DFT results

In experiments on unstrained In2Se (phase not stated), the density is 6.17 g/cm³. Within PBEsol, In2Se (C2/m) (+2.4% biaxial strain in the (100) plane) is found to have an a of 11.82 Å, a unit-cell edge length b of 4.452 Å, a unit-cell edge length c of 8.152 Å, a density of 6.386 g/cc, a ⟨dNN⟩ of 2.814 Å and a minimum first-shell distance around Se of 2.767 Å.
Within r²SCAN, Pb6S5Se (C2/m) (-1.6% uniaxial strain along [100]) is found to have a computed Eg^dir of 0.653 eV.